MACE-MPA-0 (machine-learned potential) gives Mn2SnMoO7 (Cm) (-2% biaxial strain in the (001) plane) (remark: doubtful: it relaxed to a cell whose proportions differ from the given one's by over 8%) an E_strained − E_unstrained of 5.841 meV per atom and a mean biaxial stress (tension positive) of -3.074 GPa.

PET-MAD-S 1.6 (machine-learned potential) gives B2 PdIn (-1% [001] uniaxial strain) an E_strained − E_unstrained of 0.166 meV per atom and a uniaxial normal stress (compression negative) of -0.298 GPa.

DFT (r2SCAN) gives ScTaO4 (scandium tantalate) (Pnc2) ([001] axis strained by +1.6%, remaining dimensions unchanged) an E_strained − E_unstrained of 2.455 meV per atom and a uniaxial normal stress (compression negative) of 4.156 GPa.

MACE-MPA-0 (machine-learned potential) predicts that Mo2CoS4 (C2/m) (under biaxial strain of -1.5% in the (010) plane) has an E_strained − E_unstrained of 4.475 meV per atom and a mean biaxial stress (tension positive) of -3.145 GPa.

SevenNet-l3i5 (machine-learned potential) predicts that ordered ZnS0.5Se0.5 (P-4m2) (-1% [100] uniaxial strain) has an E_strained − E_unstrained of 0.497 meV per atom and a uniaxial normal stress (compression negative) of -0.727 GPa.

MACE-MPA-0 (machine-learned potential) gives β-silicon carbide (+2% [001] uniaxial strain) an E_strained − E_unstrained of 3.228 meV per atom and a uniaxial normal stress (compression negative) of 4.979 GPa.

DFT-PBEsol gives ordered Ba0.5Ca0.5TiO3 (Imm2) (under biaxial strain of +1% in the (100) plane) an E_strained − E_unstrained of 1.938 meV per atom and a mean biaxial stress (tension positive) of 2.788 GPa.

PET-MAD-S 1.6 (machine-learned potential) predicts that In3PAsSb (Cm) (+2.25% biaxial strain parallel to (001), zero out-of-plane strain) has an E_strained − E_unstrained of 11.13 meV per atom and a mean biaxial stress (tension positive) of 2.540 GPa.

PBEsol+D3(BJ) gives a sheet of BiSbTe3 (ε_biax = +0.5% in plane) an E_strained − E_unstrained of 0.332 meV per atom and a mean normal membrane stress (tension positive) of 0.380 N/m.

DFT-PBEsol gives wurtzite magnesium telluride (P6_3mc) (under biaxial strain of -1% in the (0001) plane) an E_strained − E_unstrained of 1.144 meV per atom and a mean biaxial stress (tension positive) of -0.557 GPa.

DFT-PBEsol gives MgHf2O5 (Cmcm) (+2.25% [001] uniaxial strain) an E_strained − E_unstrained of 4.113 meV per atom and a uniaxial normal stress (compression negative) of 4.728 GPa.

MACE-MPA-0+D3(BJ) (machine-learned potential) gives SnSiO4 (C2) (+2.4% biaxial strain in the (010) plane, other dimensions held) an E_strained − E_unstrained of 5.348 meV per atom and a mean biaxial stress (tension positive) of 2.026 GPa.